Simulation summary

Task: estimate the HISS+SOC result for a film with its surfaces parallel to the (010) planes of Au1 Se3 Sr1 Y1 (about 8 Å thick (on the ordered crystal's own axes), with Te for the outermost Se).
Answer: ionization energy 5.8 eV

Q: What does MS1 give for a (100)-oriented Al1 B1 Cu2 S4 surface (space group I-4, no. 82) (7.6 Å film)?
A: The computed lowest direct band-gap energy E_dir is 1.592 eV.

Task: estimate the HSE06 result for Cd1 P2 Pb1 (space group I-42d, no. 122).
Answer: V/N 27 Å^3/atom

Q: What does PBEsol give for a (11-20)-oriented Au2 Ge2 Mg1 Sr1 surface (space group P-3m1, no. 164) (11.1 Å film) (remark: doubtful)?
A: The average DOS within approximately ±0.2 eV of the Fermi level is 0.467 states/eV per atom.

Q: What does PBEsol+D3(BJ) give for a (100) slab of barium zincate (BaZnO2) (space group Pnma, no. 62) (6.0 Å film)?
A: The ionization energy is 2.7 eV.

Q: What does HSE06 give for neutral interstitial hydrogen (H_i) in Ba1 Cl2 O8 (space group Fddd, no. 70) (44-atom cell)?
A: The largest host-atom relaxation distance is 0.629 Å.

Task: estimate the r2SCAN result for Co1 Pt1 (space group P-1, no. 2).
Answer: computed bandgap energy 0.0 eV
In experiments on Co1 Pt1 (P4/mmm), the band gap is 0 eV (metallic, no gap).

Task: estimate the HISS result for the (100) surface of VRh2Pt (space group Ama2) (4.3 Å film) (remark: doubtful: it includes the strain energy of another functional's geometry).
Answer: specific surface energy 2.3 J m-2

Task: estimate the HSE06 result for a neutral missing arsenic atom (V_As) (site 1 of 2) in As1 Nb4 P3 (space group Pmm2, no. 25) (32-atom cell, from the pure elements) (remark: doubtful: it includes the strain energy of another functional's geometry).
Answer: formation energy 4.2 eV

Q: What does rev-vdW-DF2 give for a (001) film of BaMg2Au (about 13 Å thick (on the ordered crystal's own axes), with In for the outermost Mg)?
A: The WF is 3.8 eV.

Task: estimate the r2SCAN result for CoAl (space group P3m1).
Answer: average DOS within approximately ±0.2 eV of the Fermi level 0.532 states/eV per atom, spin polarization around the Fermi energy -40.29 % and highest spin moment of any atom 1.775 μ_B

Task: estimate the r2SCAN+rVV10 result for palladium at the platinum position (Pd_Pt) (4-fold site) in Ag1 Pt3 Sn4 Sr2 (space group P-4m2, no. 115) (1 in 12).
Answer: energy of substitution 0.1 eV

Task: estimate the HISS result for a (100)-oriented C1 Mo1 N2 Nb3 surface (space group Immm, no. 71) (4.4 Å film) (remark: doubtful).
Answer: WF 3.1 eV

Q: What does PBEsol give for cadmium at the iron position (Cd_Fe) in hexagonal Fe3Sn (1 in 18)?
A: The average DOS within approximately ±0.4 eV of the Fermi level is 0.792 states/eV per atom, the spin polarization around the Fermi energy is -27.62 %, the net spin magnetization integrated over the cell is 38.05 μ_B and the highest spin moment of any atom is 2.359 μ_B.

Task: estimate the BEEF-vdW result for a (10-10)-oriented Co1 Cu1 Sn6 surface (space group R-3, no. 148) (8.8 Å film).
Answer: average DOS within approximately ±0.2 eV of the Fermi level 0.519 states/eV per atom

Task: estimate the HSE06+D3(BJ) result for a sheet of Hf3Zr2S6Te4 (space group Cm) (2 layers).
Answer: WF 5.0 eV